First-principles data

According to DFT (r2SCAN), ordered Sn0.5Si0.5 in Imm2 has a bulk modulus of 58 GPa.

At the MACE-MPA-0 (machine-learned potential) level, ordered Si1.5Ge1.5N4 in C2 shows a bulk modulus of 210 GPa.

According to SevenNet-0 (machine-learned potential), Zn4ZrP2As2 in P4/mmm has a bulk modulus of 75 GPa.

At the PET-OMat-S (machine-learned potential) level, ordered Ga0.5Al0.5P0.5Sb0.5 in P3m1 shows a bulk modulus of 57 GPa.

According to PBE+D3(BJ), ordered In0.75Ga0.25Se0.5S0.5 in Pm has a bulk modulus of 29 GPa.

At the MACE-MPA-0 (machine-learned potential) level, ordered Zn0.25Cd0.75O in Pm-3m shows a bulk modulus of 131 GPa.

According to Stillinger-Weber (force field), Cd4HgTe5 in Imm2 has a bulk modulus of 43 GPa.

According to PET-OMat-S (machine-learned potential), Ni3ZnPt2 in C2/m has a bulk modulus of 198 GPa.

According to DFT (r2SCAN), ZnCdO2 in P4/mmm has a bulk modulus of 165 GPa.

According to DFT (PBE), ordered Mg0.25Cd0.25Zn0.5O in I4/mmm has a bulk modulus of 140 GPa.

At the rev-vdW-DF2 level, WOSe in P-6m2 shows a bulk modulus of 74 GPa.

At the DFT (PBEsol) level, Fe3Sn in Fm-3m shows a bulk modulus of 172 GPa.

According to r2SCAN+D3(BJ), ordered W0.5Mo0.5SeS in P3m1 has a bulk modulus of 57 GPa.

According to PET-OMAD-S (machine-learned potential), MgPb4SnSe4S2 in P2/m has a bulk modulus of 52 GPa.

At the DFT (PBEsol) level, rock-salt NbC in Fm-3m shows a bulk modulus of 322 GPa. Measurements on it find a bulk modulus of 320 GPa (298 K, isothermal).

According to PET-OMAD-S (machine-learned potential), ordered Hf1.5Ti1.5MoN2 in C2 has a bulk modulus of 186 GPa.

According to PET-MAD-S 1.6+D3(BJ) (machine-learned potential), Al4N3F3 in C2 has a bulk modulus of 147 GPa.

According to SevenNet-0 (machine-learned potential), yttrium tantalate in P2_1 has a bulk modulus of 158 GPa.

According to PBE+D4, mercuric telluride in F-43m has a bulk modulus of 40 GPa. Measurements on it find a bulk modulus of 45.5 GPa.

At the MACE-MPA-0+D3(BJ) (machine-learned potential) level, InGa2AlP3Sb in Pm shows a bulk modulus of 72 GPa.

At the MACE-MPA-0+D3(BJ) (machine-learned potential) level, ordered Mg0.125Cd0.375Zn0.5O in P3m1 shows a bulk modulus of 112 GPa.

According to PET-OMat-S (machine-learned potential), PtPdSn8 in C222 has a bulk modulus of 50 GPa.

According to DFT (PBE), ordered Al0.75Ga0.25Sb in P-43m has a bulk modulus of 49 GPa.

According to SevenNet-l3i5 (machine-learned potential), Cd5ZnSSe5 in Cm has a bulk modulus of 48 GPa.

According to MACE-MPA-0 (machine-learned potential), Ti3Ni3GeSi2 in P-6 has a bulk modulus of 167 GPa.

At the SevenNet-0 (machine-learned potential) level, ordered W0.5Mo0.5Si2 in C2/m shows a bulk modulus of 213 GPa.

At the DFT (PBEsol) level, Hf2ZrSnO8 in P1 shows a bulk modulus of 211 GPa.

According to PET-OMat-S (machine-learned potential), RuCoSi in P-62m has a bulk modulus of 214 GPa.

At the DFT (PBEsol) level, MgSn2Br6 in P-31m shows a bulk modulus of 33 GPa.

According to PET-OMAD-S (machine-learned potential), Ag3Au2CuSn6 in R-3 has a bulk modulus of 74 GPa.

At the PET-MAD-S 1.6+D3(BJ) (machine-learned potential) level, InGa2As2Sb in P3m1 shows a bulk modulus of 55 GPa.

At the PET-OMAD-S (machine-learned potential) level, zinc-blende SiGe in F-43m shows a bulk modulus of 77 GPa.